ZrNi2Si2 contact to SiGe(110); r2SCAN meta-GGA; interface energy: 1.35 J/m²
tetragonal CuAlS2(101)/perovskite YScO3(001) interface; r2SCAN+rVV10; work of separation: 1.69 J/m²; shortest distance across: 1.76 Å; interface dipole: 2.30 eV